First-principles data

1. pristine Mo(110) after an uptake of 3.6 N atoms nm⁻², recoil ejection of MoN from the surface, MoN kicked as a unit along the outward surface normal, shared ligands included, 10 Mo-Mo and 2 N-Mo surface bonds, Mo 1.08 Å below the topmost atom, 0.84 nm² supercell, T = 0 K, one 10.93 eV recoil trajectory, fragment taken as the kicked atoms with whatever ligands clung to them, less any lost: r2SCAN molecular dynamics normal-component kinetic energy of the leaving fragment at 134.97 fs 0.67 eV, normal-component kinetic energy of the leaving fragment at 199.18 fs 0.39 eV, normal-component kinetic energy of the leaving fragment at 232.86 fs 0.17 eV
2. α-Al2O3, defect pair of a N atom occupying an O lattice site and a Si atom occupying an Al lattice site, minimum-energy configuration at every charge state: HSE (remark: not checked against measurements) defect level E(0/-2) − E_v, hydrostatic strain with ΔV/V₀ = -1.5% 7.480 eV, defect level E(0/-2) − E_v, hydrostatic strain with ΔV/V₀ = +1.5% 7.160 eV, ε(0/-2) − E_VBM at -2% biaxial (001) strain 7.631 eV, ε(0/-2) − E_VBM at +2% biaxial (001) strain 6.769 eV, (0/-2) charge transition level above the VBM at -1% strain under uniaxial stress along [100], most favorable defect orientation 7.375 eV, (0/-2) charge transition level above the VBM at +1% strain under uniaxial stress along [100], most favorable defect orientation 7.224 eV
3. Ru(0001)–amorphous SiO2–Ru(0001) junction with O added at an areal density of 1.1 nm⁻², O vacancy (3.8 Å into the amorphous SiO2 from the electrode's outer plane; nearest its centre are Si at 1.2 Å, Si at 1.4 Å and O at 2.1 Å) in a stack: PBEsol on r2SCAN geometries (remark: atoms' shifts narrowly missed their lab check; one small model of the interface) defect-induced initial-state Si 2p core-level shift for one atom 1.2 Å from the defect center -0.36 eV, defect-induced initial-state Si 2p core-level shift for one atom 1.4 Å from the defect center -0.15 eV, defect-induced initial-state O 1s core-level shift for one atom 2.1 Å from the defect center -0.65 eV, defect-induced initial-state O 1s core-level shift for one atom 2.4 Å from the defect center 0.03 eV, defect-induced chemical shift of the oxygen 1s binding energy (initial state, one atom, lower-valued of 2 environments at 2.5 Å from the defect centre) -0.17 eV, initial-state O 1s BE shift due to the defect for the atom with the higher of 2 distinct values 2.5 Å from its center -0.03 eV
4. monoclinic HfO2 (P21/c), Sn on Hf's site next to interstitial H, net spin 1 μB at charge 0 and 0 μB at charge -1, in a metastable form at charge 0: r²SCAN (remark: one charge is never the lowest (negative U); it has rearranged away from the named sites; such barriers missed their lab check, and real ones can be far lower) classical electron capture barrier at charge 0 from the configuration coordinate diagram 0.17 eV, Marcus activation energy for electron capture by the defect in charge state 0 0.16 eV
5. amorphous In-Zn oxide (In:Zn = 2:1), Zn atom (bonded to 4 O; 3.59 Å from the defect) at interstitial H (charge +1; as a hydroxyl; nearest metals Zn at 2.4 Å, Zn at 2.6 Å, In at 2.7 Å, In at 2.9 Å and In at 2.9 Å): HSE06 on r2SCAN geometries (remark: such values missed their lab check; a learned potential made the glass) ⁶⁷Zn quadrupolar coupling constant C_Q 18.1 MHz
6. rhombohedral Sb2Te3 (R-3m), Au on Sb's site, with the pure elements as reservoirs: rev-vdW-DF2 with HSE06 band edges (remark: an unsure finite-size correction; not checked against measurements) defect formation energy at mid-gap 0.29 eV, preferred defect charge q with the electron chemical potential at mid-gap -2 e
7. the reaction SiHN(CH3)2* → SiN(CH3)2* + H* on Si/Ti-terminated Ti5Si3(0001): r2SCAN+rVV10//rev-vdW-DF2 (remark: the same calculation in rev-vdW-DF2 missed its lab check; run without spin, with rev-vdW-DF2's change with spin added; the program warned about an electronic state; the barrier may be too low, as DFT didn't follow the whole path) activation energy (E_a) relative to the adsorbed reactant state 0.76 eV
8. scission of the Si-N bond of Si(OH)3-NHSiH3 (a Si3N4 model cluster) by HF2⁻ in aqueous solution, 1 M etchant, no further explicit water, associative path: r2SCAN-D4/SMD//B3LYP-D4 (remark: this method missed its lab check; with so few waters the separated reactants lie too high, so the etchant seems too reactive) ΔG of the reactant complex vs. separated reactants (25 °C) -12.3 kJ/mol, activation free energy from the separated reactants to the first transition state (Si–F bond formation) at 25 °C 23.0 kJ/mol, ΔG for forming the first intermediate, an adduct, from the separate reactants at 25 °C 6.2 kJ/mol, Gibbs free energy of the second transition state (H transfer) relative to the separated reactants at 25 °C 28.9 kJ/mol, second-intermediate free energy referenced to the free reactants (adduct, 25 °C) 0.0 kJ/mol, ΔG(TS3, Si–N cleavage) vs. separated reactants at 25 °C 1.2 kJ/mol
9. clean Ir(111) surface, F atom (bonded to Ta; 3.1 Å above the adsorbate-free surface's top heavy atom; one of 2 alike) of intact adsorbed TaF5, coverage = 0.98/nm2: r2SCAN+rVV10 F-Ta bond distance 1.86 Å
10. low-cristobalite SiO2(101) (single-silanol coverage: 4.9 nm⁻²), band of the O-H stretch of weakly hydrogen-bonded OH bonded to Si (one mode per cell) at the reacting site after the step O-SiMe3* + SiH2Cl2 → O-SiH2Cl* + SiMe3Cl (earlier: SiMe3(NMe2) binds at O-H and loses NMe2 as HNMe2), computational cell 1.6 nm² in area: GGA-PBEsol (remark: the product may have lower forms) average length of the bonds undergoing the stretching vibration 0.979 Å
11. clean Ru(0001) surface, N atom (bonded to 2 C and Zr, and to Ru of the surface; one of 2 alike) of intact adsorbed ZrCp(NMe2)3, coverage = 0.99/nm2: r2SCAN ΔSCF on r2SCAN+rVV10 geometries (remark: its lab check passed, but had no case like this; partly dissociated, with a bond stretched by over 18%) binding energy of the N 1s photoemission line (zero at the Fermi level, calibrated using one measured line) 398.61 eV
12. OsAl (No. 221), Ti diffusion via vacancies, starting from Ti_Os + V_Os, lowest-energy pair with Ti moved to the Al site: r²SCAN Q_Bader(Ti), lowest-energy state 1.47 e, magnetic moment of the titanium atom in the minimum-energy configuration 0 μB, relaxation volume in the lowest-energy state 3.9 Å³, shortest Ti-Os distance in the lowest-energy state 2.53 Å, shortest Ti-Al distance in the lowest-energy state 2.81 Å
13. a-InGaZnO (In:Ga:Zn = 1:4:1), O atom (bonded to 3 Ga; 3.61 Å from the defect) at interstitial H (charge +1; as a hydroxyl; nearest metals Ga at 2.4 Å, Ga at 2.4 Å, Ga at 2.7 Å, In at 3.1 Å and Ga at 3.1 Å): LAK on r2SCAN geometries (remark: such values missed their lab check; a learned potential made the glass; the sign means little, as η is near 1) ¹⁷O NMR quadrupolar coupling parameter C_Q -3.15 MHz
14. monoclinic ZrO2 (No. 14), Mg atom occupying a Zr lattice site, charge 0, C1 symmetry, local vibrational mode: the only one, mainly a stretch of O-O: r²SCAN fractional contribution of the defect's oxygen atom to the kinetic energy of the mode 0.51, modal KE fraction (O neighbor, 1.49 Å from defect O) 0.48
15. HfZrO4 (No. 7), defect pair of a W atom occupying a Hf lattice site and a H interstitial, total spin moment of 1 μB in the -2 charge state and 0 μB in the -3 charge state, with a metastable structure in the -3 charge state: r2SCAN + one-dimensional multiphonon theory with HSE06 coupling (remark: such values missed their lab check badly, and real capture can be far faster) direct multiphonon electron capture cross-section at 300 K, charge state -2 2.2e-21 cm²
16. low-density amorphous InGaZnO4 (5.53 g/cm³), O atom (neighbours Ga at 1.81 Å (which has 4 O), Zn at 1.88 Å (4 O), Zn at 1.95 Å (4 O)), quenched structure 6, no defects, broadening of 1 eV, energy axis shifted so the ZnO peak matches experiment: LAK with a full core hole on r2SCAN geometries (remark: such values missed their lab check; a learned potential made the glass) oxygen K-edge XAS onset (0.25 Mb cross-section threshold) 532.10 eV, E_centroid (O K-edge XAS, 528–548 eV) 538.45 eV, E_peak of the O K-edge absorption (single peak) 535.7 eV